Simulation summary

- t-phase ZrO2 (space group P42/nmc) with 12.5 cation% Sc and 12.5 cation% Ta, stress-free, one quasi-random Zr24Sc4Ta4O64 cell: r2SCAN+rVV10 (remark: not checked against measurements) mean optical permittivity 5.09
- Pca2₁ ZrO2 with 6.25% Er on cation sites, compensated by vacancies on 1.56% of O sites, stress-free, one quasi-random Zr30Er2O63 cell: DFT (LDA) (remark: not checked against measurements) mean optical permittivity 5.41
- monoclinic (P21/c) HfO2 in which Si takes 12.5% of the metal sites by successively filling neighbouring metal planes normal to the a axis of the polar structure, stress-free, Hf28Si4O64 cell: DFT-r2SCAN (remark: not checked against measurements) mean optical permittivity 4.41
- oxygen-deficient, aluminum-doped ZrO2 in the tetragonal P42/nmc structure (compensating vacancies on 1.56% of O sites, dopants on 6.25% of cation sites and filling one by one the adjacent cation layers stacked along b of the polar cell), stress-free, Zr30Al2O63 cell: r2SCAN+rVV10 (remark: not checked against measurements) mean optical permittivity 5.02
- t-phase Hf0.5Zr0.5O2 (space group P42/nmc) with 12.5 cation% La and 12.5 cation% Ta, stress-free, one quasi-random Hf12Zr12La4Ta4O64 cell: DFT (LDA) (remark: not checked against measurements; the tetragonal cell is distorted, and is tetragonal only on average; the atoms moved further after the cell was relaxed, which leaves some stress) mean optical permittivity 5.41
- HfO2 in the tetragonal P42/nmc structure with Sc replacing 12.5% of the cations, charge-balanced by vacancies on 3.12% of the O sites, clamped to the polar phase's (001) plane at +2% biaxial strain, in its own lowest orientation, one quasi-random Hf28Sc4O62 cell: DFT (LDA) (remark: not checked against measurements; the tetragonal cell is distorted, and is tetragonal only on average) mean optical permittivity 4.98
- Pca2₁ Hf0.5Zr0.5O2 with 6.25% Ba on cation sites, compensated by vacancies on 3.12% of O sites, stress-free, one quasi-random Hf15Zr15Ba2O62 cell: DFT-r2SCAN (remark: not checked against measurements) mean optical permittivity 4.80
- tetragonal (P42/nmc) HfO2 with uncompensated vacancies on 1.56% of the O sites, clamped to the polar phase's (111) plane at +2% biaxial strain, in its own lowest orientation, Hf32O63 cell: DFT-PBEsol (remark: not checked against measurements; the tetragonal cell is distorted, and is tetragonal only on average) mean optical permittivity 5.26